CsRb2Ir3Se6 (space group Cm, No. 8) was studied in HSE06 hybrid DFT, where its mean distance d_avg of the 3 nearest atoms from the Se site equals 2.528 Å.